crystal  system  functional  remark  result
amorphous In-Zn oxide (In:Zn = 5:1)  O atom (neighbours In at 2.08 Å (which has 5 O), In at 2.09 Å (5 O), Zn at 2.18 Å (5 O), In at 2.38 Å (5 O); 1.88 Å from the defect) at an O vacancy (charge +2; the missing O was bonded to 2 In and 1 Zn; nearest metals Zn at 2.3 Å, In at 2.3 Å, In at 2.5 Å, Zn at 3.0 Å and Zn at 3.1 Å)  LAK on r2SCAN geometries  such values missed their lab check; a learned potential made the glass; the sign means little, as η is near 1  ¹⁷O quadrupole coupling C_Q (eQV_zz/h) 3.25 MHz; asymmetry parameter η of the electric field gradient tensor 0.91
amorphous In-Ga-Zn oxide (In:Ga:Zn = 3:2:1)  O atom (bonded to 1 In, 1 Ga and 1 Zn; to 2 In and 2 Zn without the defect; 3.18 Å from the defect) at an O vacancy (charge +2; the missing O was bonded to 1 In and 2 Ga; nearest metals In at 1.9 Å, Ga at 2.2 Å, Ga at 2.7 Å, Ga at 3.4 Å and Ga at 3.5 Å)  LAK on r2SCAN geometries  such values missed their lab check; a learned potential made the glass; includes a lasting rearrangement of the glass  ¹⁷O quadrupole coupling C_Q (eQV_zz/h) 4.54 MHz
a-InGaZnO4 (low density, 5.53 g/cc)  O atom (bonded to 2 In and 2 Ga; 3.28 Å from the defect) at an O vacancy with one H 2.6 Å away (charge -1; as H on metal; the missing O was bonded to 2 In and 1 Zn; the metals nearest to the vacant site are In at 1.5 Å, In at 1.9 Å, Zn at 3.3 Å, Zn at 3.4 Å and Zn at 3.5 Å)  HSE06 on r2SCAN geometries  such values missed their lab check; a learned potential made the glass; the structure isn't a minimum in HSE06; metals trap two of the electrons, and in HSE06 such forms are almost never as stable as charge +1  ¹⁷O quadrupole coupling C_Q (eQV_zz/h) 2.31 MHz
amorphous In-Ga-Zn oxide (In:Ga:Zn = 10:1:1)  O atom (bonded to 3 In and 1 Ga; 2.85 Å from the defect) at interstitial H (charge -1; as a hydroxyl; nearest metals In at 2.5 Å, In at 2.7 Å, In at 2.8 Å, Ga at 2.8 Å and Ga at 2.9 Å)  HSE06 on r2SCAN geometries  such values missed their lab check; a learned potential made the glass; it may ionize in a larger cell; metals trap two of the electrons, and in HSE06 such forms are almost never as stable as charge +1  ¹⁷O quadrupole coupling C_Q (eQV_zz/h) 5.14 MHz
amorphous ternary oxide containing indium and zinc in a mole ratio of 1 to 1  O atom (bonded to 4 In; 3.55 Å from the defect) at an O vacancy (charge 0; the missing O was bonded to 2 In and 2 Zn; nearest metals In at 1.7 Å, In at 2.0 Å, Zn at 2.1 Å, Zn at 2.5 Å and In at 3.6 Å)  r2SCAN  such values missed their lab check; a learned potential made the glass  ¹⁷O quadrupole coupling C_Q (eQV_zz/h) -3.06 MHz; asymmetry parameter η of the electric field gradient tensor 0.51
amorphous 2:3:1 indium-gallium-zinc oxide  O atom (bonded to 3 Ga; 3.42 Å from the defect) at interstitial H (charge -1; as a hydroxyl; nearest metals Zn at 2.4 Å, In at 2.5 Å, In at 2.5 Å, Ga at 2.7 Å and Ga at 2.7 Å)  HSE06 on r2SCAN geometries  such values missed their lab check; a learned potential made the glass; metals trap two of the electrons, and in HSE06 such forms are almost never as stable as charge +1  ¹⁷O quadrupole coupling C_Q (eQV_zz/h) 6.43 MHz
amorphous ternary oxide containing indium and zinc in a mole ratio of 2 to 1  O atom (bonded to 4 In; 3.96 Å from the defect) at interstitial H (charge +1; as a hydroxyl; nearest metals Zn at 2.4 Å, Zn at 2.5 Å, In at 2.6 Å, Zn at 2.6 Å and Zn at 3.0 Å)  LAK on r2SCAN geometries  such values missed their lab check; a learned potential made the glass  ¹⁷O quadrupole coupling C_Q (eQV_zz/h) -2.65 MHz
amorphous 4:1:1 indium-gallium-zinc oxide  O atom (bonded to 3 In and 1 Zn; 3.45 Å from the defect) at two interstitial H from a split H2 (charge 0; as one H on metal and a hydroxyl; the metals nearest to either H are In at 1.8 Å, In at 2.6 Å, In at 2.6 Å, In at 2.6 Å and In at 2.7 Å)  HSE06 on r2SCAN geometries  such values missed their lab check; a learned potential made the glass  ¹⁷O quadrupole coupling C_Q (eQV_zz/h) -3.73 MHz
amorphous 1:2:1 indium-gallium-zinc oxide  O atom (bonded to 1 In and 2 Ga at 1.83 to 2.17 Å), quenched, defect-free, sample ID 7  HSE06 on r2SCAN geometries  such values missed their lab check; a learned potential made the glass  ¹⁷O quadrupole coupling C_Q (eQV_zz/h) 5.87 MHz
amorphous ternary oxide containing indium and gallium in a mole ratio of 1 to 5  O atom (bonded to 1 In and 3 Ga; to 1 In and 2 Ga without the defect; 3.89 Å from the defect) at an O vacancy (charge +2; the missing O was bonded to 3 Ga; nearest metals Ga at 2.1 Å, Ga at 2.3 Å, Ga at 2.7 Å, Ga at 2.7 Å and Ga at 3.8 Å)  LAK on r2SCAN geometries  such values missed their lab check; a learned potential made the glass  ¹⁷O quadrupole coupling C_Q (eQV_zz/h) -1.69 MHz
amorphous 1:3:2 indium-gallium-zinc oxide  O atom (bonded to 2 In and 1 Ga; 3.02 Å from the defect) at an O vacancy (charge +2; the missing O was bonded to 1 In and 2 Ga; nearest metals In at 2.2 Å, Ga at 2.4 Å, Ga at 2.8 Å, Ga at 2.9 Å and Zn at 3.0 Å)  r2SCAN  such values missed their lab check; a learned potential made the glass  ¹⁷O quadrupole coupling C_Q (eQV_zz/h) 4.57 MHz; asymmetry parameter η of the electric field gradient tensor 0.69
amorphous ternary oxide containing indium and gallium in a mole ratio of 1 to 2  O atom (bonded to 2 In and 1 Ga; 2.39 Å from the defect) at interstitial H (charge -1; as H on metal; nearest metals Ga at 1.5 Å, Ga at 1.9 Å, Ga at 2.8 Å, In at 3.0 Å and Ga at 3.1 Å)  LAK on r2SCAN geometries  such values missed their lab check; a learned potential made the glass; usually not the lowest form at this charge  ¹⁷O quadrupole coupling C_Q (eQV_zz/h) 5.01 MHz
amorphous ternary oxide containing indium and zinc in a mole ratio of 1 to 5  O atom (of a hydroxyl; neighbours Zn at 2.04 Å (which has 4 O), Zn at 2.06 Å (4 O), Zn at 2.09 Å (4 O); H at 0.977 Å; 0.98 Å from the defect) at interstitial H (charge -1; as a hydroxyl; nearest metals Zn at 2.4 Å, Zn at 2.4 Å, Zn at 2.5 Å, Zn at 2.6 Å and Zn at 2.6 Å)  HSE06 on r2SCAN geometries  such values missed their lab check; a learned potential made the glass; it may ionize in a larger cell; metals trap two of the electrons, and in HSE06 such forms are almost never as stable as charge +1; includes a lasting rearrangement of the glass  ¹⁷O quadrupole coupling C_Q (eQV_zz/h) -6.04 MHz; asymmetry parameter η of the electric field gradient tensor 0.43
amorphous ternary oxide containing gallium and zinc in a mole ratio of 2 to 1  O atom (bonded to 2 Ga and 2 Zn at 1.93 to 2.08 Å), quenched, defect-free, sample ID 8  HSE06 on r2SCAN geometries  such values missed their lab check; a learned potential made the glass  ¹⁷O quadrupole coupling C_Q (eQV_zz/h) 2.58 MHz
amorphous ternary oxide containing indium and gallium in a mole ratio of 2 to 1  O atom (bonded to 1 In and 2 Ga; 3.13 Å from the defect) at an O vacancy (charge 0; the missing O was bonded to 2 In and 1 Ga; nearest metals In at 1.9 Å, In at 2.1 Å, Ga at 2.2 Å, In at 3.6 Å and In at 3.6 Å)  LAK on r2SCAN geometries  such values missed their lab check; a learned potential made the glass; it may ionize in a larger cell  ¹⁷O quadrupole coupling C_Q (eQV_zz/h) 5.72 MHz
amorphous ternary oxide containing indium and zinc in a mole ratio of 1 to 3  O atom (neighbours Zn at 1.97 Å (which has 4 O), Zn at 1.98 Å (3 O), Zn at 2.07 Å (4 O), In at 2.31 Å (5 O); 2.62 Å from the defect) at an O vacancy holding one H (charge +1; as H on metal; the missing O was bonded to 2 In and 2 Zn; nearest metals Zn at 1.9 Å, Zn at 2.2 Å, In at 2.4 Å, In at 2.4 Å and Zn at 3.1 Å)  HSE06 on r2SCAN geometries  such values missed their lab check; a learned potential made the glass  ¹⁷O quadrupole coupling C_Q (eQV_zz/h) 1.91 MHz; asymmetry parameter η of the electric field gradient tensor 0.58
amorphous Ga-Zn oxide (Ga:Zn = 5:1)  O atom (bonded to 3 Ga; 3.43 Å from the defect) at interstitial H (charge -1; as a hydroxyl; nearest metals Zn at 2.5 Å, Ga at 2.5 Å, Ga at 2.5 Å, Ga at 2.6 Å and Ga at 2.8 Å)  r2SCAN  such values missed their lab check; a learned potential made the glass; metals trap two of the electrons; includes a lasting rearrangement of the glass  ¹⁷O quadrupole coupling C_Q (eQV_zz/h) 4.73 MHz; asymmetry parameter η of the electric field gradient tensor 0.46
amorphous ternary oxide containing indium and zinc in a mole ratio of 1 to 2  O atom (bonded to 1 In and 3 Zn; 3.27 Å from the defect) at an O vacancy (charge +2; the missing O was bonded to 2 In and 2 Zn; nearest metals In at 2.4 Å, Zn at 2.5 Å, Zn at 2.7 Å, In at 2.8 Å and Zn at 2.9 Å)  r2SCAN  such values missed their lab check; a learned potential made the glass; includes a lasting rearrangement of the glass  ¹⁷O quadrupole coupling C_Q (eQV_zz/h) 2.32 MHz; asymmetry parameter η of the electric field gradient tensor 0.32
amorphous ternary oxide containing indium and gallium in a mole ratio of 1 to 1  O atom (bonded to 1 In and 2 Ga; to 3 Ga without the defect; 1.51 Å from the defect) at an O vacancy (charge +2; the missing O was bonded to 1 In and 2 Ga; nearest metals Ga at 1.8 Å, In at 1.9 Å, Ga at 2.9 Å, Ga at 3.2 Å and In at 3.7 Å)  LAK on r2SCAN geometries  such values missed their lab check; a learned potential made the glass  ¹⁷O quadrupole coupling C_Q (eQV_zz/h) 4.90 MHz
amorphous Ga-Zn oxide (Ga:Zn = 1:2)  O atom (bonded to 1 Ga and 2 Zn at 1.80 to 1.91 Å), defect-free, quenched sample 5  HSE06 on r2SCAN geometries  such values missed their lab check; a learned potential made the glass; the sign means little, as η is near 1  ¹⁷O quadrupole coupling C_Q (eQV_zz/h) 5.46 MHz
amorphous 5:1:3 indium-gallium-zinc oxide  O atom (bonded to 2 In, 1 Ga and 1 Zn; 3.53 Å from the defect) at interstitial H (charge +1; as a hydroxyl; nearest metals In at 2.5 Å, Ga at 2.5 Å, Zn at 2.9 Å, In at 2.9 Å and In at 3.1 Å)  r2SCAN  such values missed their lab check; a learned potential made the glass; includes a lasting rearrangement of the glass  ¹⁷O quadrupole coupling C_Q (eQV_zz/h) -3.02 MHz; asymmetry parameter η of the electric field gradient tensor 0.74
amorphous In-Ga-Zn oxide (In:Ga:Zn = 1:4:1)  O atom (bonded to 2 Ga and 2 Zn at 1.83 to 2.14 Å), defect-free, quenched sample 5  HSE06 on r2SCAN geometries  such values missed their lab check; a learned potential made the glass  ¹⁷O quadrupole coupling C_Q (eQV_zz/h) -2.86 MHz
amorphous In-Ga-Zn oxide (In:Ga:Zn = 3:1:1)  O atom (bonded to 3 In and 1 Ga; 3.93 Å from the defect) at an O vacancy with one H 4.0 Å away (charge -1; as H on metal; the missing O was bonded to 2 In and 2 Zn; the metals nearest to the vacant site are Ga at 1.6 Å, In at 1.6 Å, Zn at 2.1 Å, Ga at 3.2 Å and Zn at 3.4 Å)  r2SCAN  such values missed their lab check; a learned potential made the glass; it may ionize in a larger cell; metals trap two of the electrons, and in HSE06 such forms are almost never as stable as charge +1  ¹⁷O quadrupole coupling C_Q (eQV_zz/h) 1.63 MHz; asymmetry parameter η of the electric field gradient tensor 0.28
amorphous ternary oxide containing gallium and zinc in a mole ratio of 1 to 1  O atom (bonded to 1 Ga and 3 Zn; 2.52 Å from the defect) at an O vacancy holding one H (charge -1; as H on metal; the missing O was bonded to 1 Ga and 3 Zn; nearest metals Zn at 1.7 Å, Ga at 1.7 Å, Zn at 1.8 Å, Zn at 2.1 Å and Zn at 3.7 Å)  r2SCAN  such values missed their lab check; a learned potential made the glass; it may ionize in a larger cell; metals trap two of the electrons; the sign means little, as η is near 1  ¹⁷O quadrupole coupling C_Q (eQV_zz/h) -1.94 MHz; asymmetry parameter η of the electric field gradient tensor 0.98
amorphous In-Ga-Zn oxide (In:Ga:Zn = 5:1:6)  O atom (bonded to 1 In and 3 Zn at 1.93 to 2.15 Å), defect-free, quenched sample 6  HSE06 on r2SCAN geometries  such values missed their lab check; a learned potential made the glass  ¹⁷O quadrupole coupling C_Q (eQV_zz/h) -1.83 MHz
amorphous ternary oxide containing gallium and zinc in a mole ratio of 1 to 5  O atom (bonded to 1 Ga and 3 Zn at 1.89 to 2.08 Å), quenched, defect-free, sample ID 5  r2SCAN  such values missed their lab check; a learned potential made the glass  ¹⁷O quadrupole coupling C_Q (eQV_zz/h) -3.06 MHz; asymmetry parameter η of the electric field gradient tensor 0.56
amorphous-phase Ga2O3  O atom (bonded to 3 Ga; 3.88 Å from the defect) at an O vacancy (charge +2; the missing O was bonded to 3 Ga; nearest metals Ga at 2.4 Å, Ga at 2.7 Å, Ga at 2.8 Å, Ga at 3.0 Å and Ga at 3.0 Å)  LAK on r2SCAN geometries  such values missed their lab check; a learned potential made the glass  ¹⁷O quadrupole coupling C_Q (eQV_zz/h) 4.13 MHz